[PBE0-D3(BJ)//ωB97X-D3(BJ)] gas-phase dissociative ionization e⁻ + SiCl3(OMe) → SiCl2(OMe) + Cl⁺ + 2 e⁻ (remark: not checked against measurements): thermochemical threshold energy at 0 K = 17.67 eV
[ωB97M-V//ωB97X-D3(BJ)] reaction Cl2O(g) + e⁻ → ClO⁺(g) + Cl(g) + 2e⁻ (remark: not checked against measurements): thermochemical threshold energy at 0 K = 12.27 eV
[ωB97M-V//ωB97X-D3(BJ)] electron-attachment-induced OH loss from gas-phase YO(OH) giving YO⁻ (remark: not checked against measurements): thermochemical threshold energy at 0 K = 3.34 eV
[ωB97M-V//ωB97X-D3(BJ)] gas-phase reaction e + AlF2Cl → AlFCl + F⁺ + 2e (remark: not checked against measurements): thermochemical threshold energy at 0 K = 24.06 eV
[r2SCAN-D4//ωB97X-D3(BJ)] gas-phase dissociative electron attachment e⁻ + SeEtF → SeF⁻ + C2H5 (remark: not checked against measurements): thermochemical threshold energy at 0 K = 0.35 eV
[ωB97M-V//ωB97X-D3(BJ)] the gas-phase dissociative ionization e⁻ + Ag(C2H4) → Ag + C2H4⁺ + 2 e⁻ (remark: not checked against measurements): thermochemical threshold energy at 0 K = 10.32 eV
[B2GP-PLYP-D3(BJ)//ωB97X-D3(BJ)] gas-phase dissociative electron attachment e⁻ + 4-CF3C6H4NH2 → C6H6N (SMILES Nc1cc[c]cc1) + CF3⁻, parent molecule: 4-(trifluoromethyl)aniline (remark: not checked against measurements): thermochemical threshold energy at 0 K = 3.17 eV
[B2GP-PLYP-D3(BJ)//ωB97X-D3(BJ)] gas-phase reaction e + PdOBr → PdBr + O⁺ + 2e (remark: not checked against measurements): thermochemical threshold energy at 0 K = 15.95 eV
[ωB97M-V//ωB97X-D3(BJ)] electron-induced heterolytic cleavage SbOBr3 → SbOBr2⁺ + Br⁻ with isomerization of the cation in the gas phase (remark: not checked against measurements): thermochemical threshold energy at 0 K = 7.54 eV
[B2GP-PLYP-D3(BJ)//ωB97X-D3(BJ)] gas-phase reaction e + Ir(CO)(PF3) → PF3⁺ + Ir(CO) + 2e (remark: not checked against measurements): thermochemical threshold energy at 0 K = 13.18 eV
[r2SCAN-D4//ωB97X-D3(BJ)] gas-phase reaction e + SiCl(SH) → Si(SH) + Cl⁺ + 2e (remark: not checked against measurements): thermochemical threshold energy at 0 K = 17.32 eV
[B2GP-PLYP-D3(BJ)//ωB97X-D3(BJ)] loss of H⁻ from CH3CF2CH3 on gas-phase electron attachment to leave neutral CH3CF2CH2, parent molecule: 2,2-difluoropropane (remark: not checked against measurements): thermochemical threshold energy at 0 K = 3.85 eV
[B2GP-PLYP-D3(BJ)//ωB97X-D3(BJ)] electron-attachment-induced NH2 loss from gas-phase La(NH2)2 giving La(NH2)⁻ (remark: not checked against measurements; spin-contaminated): thermochemical threshold energy at 0 K = 3.45 eV
[ωB97M-V//ωB97X-D3(BJ)] dissociative electron capture by RuF3(NH2) in the gas phase giving RuF3 + NH2⁻ (remark: not checked against measurements; a ground state's spin is unsure): thermochemical threshold energy at 0 K = 1.61 eV
[B2GP-PLYP-D3(BJ)//ωB97X-D3(BJ)] gas-phase reaction e + ZnClI → ZnCl + I⁺ + 2e (remark: not checked against measurements): thermochemical threshold energy at 0 K = 13.49 eV
[PBE0-D3(BJ)//ωB97X-D3(BJ)] electron-attachment-induced CO loss from gas-phase CoI(CO)3 giving CoI(CO)2⁻ (remark: not checked against measurements; a ground state's spin is unsure): thermochemical threshold energy at 0 K = -0.82 eV